Crystal; Case; Functional; Remark; Result
reaction AlH3(N(CH3)3)* → AlH3* + N(CH3)3* on Al/Rh-terminated RhAl(110) precovered with 15.8 Rh per nm²; supercell area of 1.01 nm²; harmonic transition-state theory on optB88-vdW//rev-vdW-DF2; "the same calculation in rev-vdW-DF2 missed its lab check on clean surfaces' barriers; only an estimate, as no saddle converged; may be too fast, as any rise to the separated fragments isn't counted"; log10 of the reaction probability per incident gas molecule at 300 °C 0.0
IrCl(CO)3* → IrCl(CO)2* + CO* on Al/Ir-terminated IrAl(110) with 15.6 Ir/nm² preadsorbed; supercell area of 1.02 nm²; harmonic transition-state theory on r2SCAN+rVV10//rev-vdW-DF2; "the same calculation in rev-vdW-DF2 missed its lab check on clean surfaces' barriers; the barrier may be far too high, as the path may not begin at the reactant's lowest pose; may be too fast, as any rise to the separated fragments isn't counted"; log10 of the reaction probability per incident gas molecule at 300 °C 0.0
reaction SiH3Cl* → SiH2Cl* + H* on Si-terminated IrSi(011) (axes b < a < c) precovered with 4.4 PF3 per nm²; supercell area of 1.57 nm²; harmonic transition-state theory on r2SCAN+rVV10//rev-vdW-DF2; "the same calculation in rev-vdW-DF2 missed its lab check on clean surfaces' barriers; any barrier to entering the layer is left out"; decadic logarithm of the reactive sticking coefficient at 300 °C in the absence of blocking by the layer -2.1
reaction SiH3Cl* → SiH2Cl* + H* on Si-terminated PtSi(011) (axes b < a < c) precovered with 4.4 PF3 per nm²; supercell area of 1.58 nm²; harmonic transition-state theory on rev-vdW-DF2; "this method missed its lab check on clean surfaces' barriers; the layer has a lower arrangement that the search missed; counts from the reactant's rearranged layer; the search may have missed a lower arrangement of the layer; any barrier to entering the layer is left out"; decadic logarithm of the reactive sticking coefficient at 300 °C in the absence of blocking by the layer -2.3
SiHCl3* → SiHCl2* + Cl* on the Si-terminated Mo3Si(110) surface with 3.7 PF3/nm² preadsorbed; supercell area of 1.35 nm²; harmonic transition-state theory on rev-vdW-DF2; "this method missed its lab check on clean surfaces' barriers; a lower path, on which other bonds change too, may exist; any barrier to entering the layer is left out"; decadic logarithm of the reactive sticking coefficient at 300 °C in the absence of blocking by the layer -5.5
dissociation of adsorbed WBr5 into WBr4* and Br* on Si-terminated WSi2(112) (tetragonal phase) bearing 4.8 CH3 per nm²; supercell area of 1.24 nm²; harmonic transition-state theory on optB88-vdW//rev-vdW-DF2; "the same calculation in rev-vdW-DF2 missed its lab check on clean surfaces' barriers; the surface itself rearranges; the layer rearranges into a higher form than its reference, and a lower one may exist; any barrier to entering the layer is left out; may be too fast, as any rise to the separated fragments isn't counted"; decadic logarithm of the reactive sticking coefficient at 300 °C in the absence of blocking by the layer -2.0
reaction HCOOH* → HCO* + OH* on Rh(111) precovered with 1.9 (MeCp) per nm²; supercell area of 1.57 nm²; harmonic transition-state theory on rev-vdW-DF2; "this method missed its lab check on clean surfaces' barriers; any barrier to entering the layer is left out"; decadic logarithm of the reactive sticking coefficient at 300 °C in the absence of blocking by the layer -2.0
RuF5* → RuF4* + F* on the Al-terminated RuAl(100) surface with 2.8 CH3CH(CH2)CH3/nm² preadsorbed; supercell area of 1.07 nm²; harmonic transition-state theory on optB88-vdW//rev-vdW-DF2; "the same calculation in rev-vdW-DF2 missed its lab check on clean surfaces' barriers; any barrier to entering the layer is left out; may be too fast, as any rise to the separated fragments isn't counted"; decadic logarithm of the reactive sticking coefficient at 300 °C in the absence of blocking by the layer 0.0
dissociation of adsorbed N2H4 to adsorbed NH2NH and H on Ir(111) with 3.1 preadsorbed acetylacetonate ligands per nm²; 1.61 nm² cell, acac: acetylacetonate; harmonic transition-state theory on RPBE//rev-vdW-DF2; "the layer has a lower arrangement that the search missed; the barrier may be too high, as the path starts above the reactants' lowest state; the search may have missed a lower arrangement of the layer; any barrier to entering the layer is left out"; decadic logarithm of the reactive sticking coefficient at 300 °C in the absence of blocking by the layer -13.7
reaction Ni(CH2CHCH2)2* → Ni(CH2CHCH2)* + CH2CHCH2* on Ni-terminated δ-Ni2Si(100) (axes b < a < c) precovered with 6.7 CH3 per nm²; supercell area of 1.05 nm²; harmonic transition-state theory on RPBE//rev-vdW-DF2; "the layer rearranges into a higher form than its reference, and a lower one may exist; DFT didn't follow the whole path; may be too fast, as any rise to the separated fragments isn't counted"; decadic logarithm of the reactive sticking coefficient at 300 °C in the absence of blocking by the layer -32.9
the reaction Ni(EtCp)2* → Ni(cyclo[C(CHCH3)CHCHCHCH])(EtCp)* + H* on Ni/Si-terminated NiSi(111) precovered with 3.9 I per nm²; 1.54 nm² cell; harmonic transition-state theory on rev-vdW-DF2; "this method missed its lab check on clean surfaces' barriers; the layer rearranges into a higher form than its reference, and a lower one may exist; any barrier to entering the layer is left out; may be too fast, as any rise to the separated fragments isn't counted"; decadic logarithm of the reactive sticking coefficient at 300 °C in the absence of blocking by the layer -0.1
MoO2I2(a) → MoO2I(a) + I(a) on the Mo(110) surface with a preadsorbed hydrogen density of 10.7 atoms/nm²; supercell area of 1.12 nm²; harmonic transition-state theory on r2SCAN+rVV10//rev-vdW-DF2; "the same calculation in rev-vdW-DF2 missed its lab check on clean surfaces' barriers; may be too fast, as any rise to the separated fragments isn't counted"; decadic logarithm of the reactive sticking coefficient at 300 °C in the absence of blocking by the layer 0.0
splitting of surface-bound Co(CH2CHCH2)(CO)3 into adsorbed Co(CH2CHCH)(CO)3 and one hydrogen adatom on the silicon-terminated (111) face of CoSi2 precovered with 6.1 cobalt atoms per square nanometer; supercell area of 1.49 nm²; harmonic transition-state theory on RPBE//rev-vdW-DF2; "may be too fast, as any rise to the separated fragments isn't counted; further bonds break past the saddle"; log10 of the reaction probability per incident gas molecule at 300 °C -7.8
reaction Ti(CH3)2Cp2* → Ti(CH3)Cp2* + CH3* on Si-terminated C54-TiSi2(111) precovered with 2.8 (Cp) per nm²; supercell area of 1.82 nm²; harmonic transition-state theory on r2SCAN+rVV10//rev-vdW-DF2; "the same calculation in rev-vdW-DF2 missed its lab check on clean surfaces' barriers; any barrier to entering the layer is left out; no saddle, and the path may rise further; may be too fast, as any rise to the separated fragments isn't counted"; decadic logarithm of the reactive sticking coefficient at 300 °C in the absence of blocking by the layer -0.3
dissociation of adsorbed SiH3CH3 into SiH2CH3* and H* on Si-terminated MoSi2(112) (tetragonal phase) bearing 6.5 CH3 per nm²; supercell area of 1.24 nm²; harmonic transition-state theory on rev-vdW-DF2; "this method missed its lab check on clean surfaces' barriers; the layer has a lower arrangement that the search missed; the barrier may be far too high, as the path may not begin at the reactant's lowest pose; the surface itself rearranges; counts from the reactant's rearranged layer; the top may be too high, as its layer is in a higher form than the reactant's; may include a further rebuilding of the surface; the barrier may be far too high, as the top wasn't joined to the reactant; no saddle, as the path falls straight to the products"; decadic logarithm of the reactive sticking coefficient at 300 °C in the absence of blocking by the layer -8.4
reaction Ru(C6H6)(tmm)* → Ru(CH2C(CH)CH2)(C6H6)* + H* on Ru(0001) precovered with 7.5 NH per nm²; 1.59 nm² cell, tmm: trimethylenemethane; harmonic transition-state theory on r2SCAN+rVV10//rev-vdW-DF2; "the same calculation in rev-vdW-DF2 missed its lab check on clean surfaces' barriers; the layer has a lower arrangement that the search missed; any barrier to entering the layer is left out; may be too fast, as any rise to the separated fragments isn't counted"; decadic logarithm of the reactive sticking coefficient at 300 °C in the absence of blocking by the layer 0.0
reaction Ni(EtCp)2* → Ni(EtCp)* + (EtCp)* on Al/Ni-terminated NiAl(110) precovered with 2.4 (EtCp) per nm²; supercell area of 1.64 nm²; harmonic transition-state theory on RPBE//rev-vdW-DF2; "the layer rearranges into a higher form than its reference, and a lower one may exist; the search may have missed a lower arrangement of the layer; DFT didn't follow the whole path; the saddle is mainly another motion than the bond's breaking; may be too fast, as any rise to the separated fragments isn't counted"; decadic logarithm of the reactive sticking coefficient at 300 °C in the absence of blocking by the layer -47.8
surface reaction SiH3N(CH3)2(ads) → SiH2N(CH3)2(ads) + H(ads) on Co/Si-terminated CoSi(100) initially covered with PF3 at 4.3 per nm²; supercell area of 1.17 nm²; harmonic transition-state theory on optB88-vdW//rev-vdW-DF2; "the same calculation in rev-vdW-DF2 missed its lab check on clean surfaces' barriers; may be too fast, as any rise to the separated fragments isn't counted"; decadic logarithm of the reactive sticking coefficient at 300 °C in the absence of blocking by the layer 0.0
reaction AlI3* → AlI2* + I* on Al-terminated θ-CuAl2(001) precovered with 2.2 Me-amd per nm²; 1.83 nm² cell, Me-amd: N,N'-dimethylacetamidinate; harmonic transition-state theory on optB88-vdW//rev-vdW-DF2; "the same calculation in rev-vdW-DF2 missed its lab check on clean surfaces' barriers; the layer has a lower arrangement that the search missed; the layer rearranges into a higher form than its reference, and a lower one may exist; may be too fast, as any rise to the separated fragments isn't counted"; decadic logarithm of the reactive sticking coefficient at 300 °C in the absence of blocking by the layer 0.0
the reaction Al(CH3)2Cl* → Al(CH3)2* + Cl* on Al-terminated Al3Ti(110) precovered with 10.0 Cl per nm²; 1.4 nm² cell; harmonic transition-state theory on rev-vdW-DF2; "this method missed its lab check on clean surfaces' barriers; the surface itself rearranges; counts from the reactant's rearranged layer; may include a further rebuilding of the surface; may be too fast, as any rise to the separated fragments isn't counted"; decadic logarithm of the reactive sticking coefficient at 300 °C in the absence of blocking by the layer -29.5
the reaction SiH2Cl2* → SiH2Cl* + Cl* on Si-terminated NiSi2(111) precovered with 5.2 CH2CHCH2 per nm²; 1.15 nm² cell; harmonic transition-state theory on rev-vdW-DF2; "this method missed its lab check on clean surfaces' barriers; the layer has a lower arrangement that the search missed; the surface itself rearranges; the layer rearranges into a higher form than its reference, and a lower one may exist; the search may have missed a lower arrangement of the layer; the barrier may be too low, as DFT didn't follow the whole path"; decadic logarithm of the reactive sticking coefficient at 300 °C in the absence of blocking by the layer -13.7
the reaction SiH3N(CH3)2* → N(CH3)2* + SiH3* on Ru/Si-terminated CsCl-type RuSi(110) precovered with 2.1 tmm per nm²; 0.97 nm² cell, tmm: trimethylenemethane; harmonic transition-state theory on RPBE//rev-vdW-DF2; "the layer rearranges into a higher form than its reference, and a lower one may exist; only an estimate, as no saddle converged; may be too fast, as any rise to the separated fragments isn't counted"; decadic logarithm of the reactive sticking coefficient at 300 °C in the absence of blocking by the layer -18.7
reaction Al(CH3)2Cl* → Al(CH3)Cl* + CH3* on Al/Sc-terminated Al3Sc(111) precovered with 2.5 Me-amd per nm²; 2.03 nm² cell, Me-amd: N,N'-dimethylacetamidinate; harmonic transition-state theory on RPBE//rev-vdW-DF2; "the layer rearranges into a higher form than its reference, and a lower one may exist; may be too fast, as any rise to the separated fragments isn't counted"; decadic logarithm of the reactive sticking coefficient at 300 °C in the absence of blocking by the layer -21.8
the reaction TiI4* → TiI3* + I* on Al-terminated γ-TiAl(110) precovered with 17.5 Al per nm²; 1.37 nm² cell; harmonic transition-state theory on r2SCAN+rVV10//rev-vdW-DF2; "the same calculation in rev-vdW-DF2 missed its lab check on clean surfaces' barriers; the energy of spin polarization is rev-vdW-DF2's; the slab's lower magnetic state isn't used; may be too fast, as any rise to the separated fragments isn't counted; DFT didn't follow the whole path"; log10 of the reaction probability per incident gas molecule at 300 °C 0.0